Simulation summary

Within HSE06, a neutral Zn vacancy defect (6-fold site) in Sr3Zn8Ga3 (P-1) (supercell size: 28 atoms) is found to have a D(E) averaged from about 0.4 eV below to about 0.4 eV above EF of 0.358 states/eV per atom.

A neutral Zr vacancy defect (15-fold site) in Zr3InC (C2/m) (supercell size: 30 atoms) was studied in r2SCAN, where its D(E) averaged from about 0.4 eV below to about 0.4 eV above EF equals 0.607 states/eV per atom.

La5Pd2Au (I4/mcm) was studied in LDA, where its D(E) averaged from about 0.4 eV below to about 0.4 eV above EF equals 1.190 states/eV per atom.

Within HSE03, substitutional Mg on the Nb site in Nb4O5 (P4_2/nmc) (substituted fraction x = 1/16) is found to have a D(E) averaged from about 0.4 eV below to about 0.4 eV above EF of 0.204 states/eV per atom.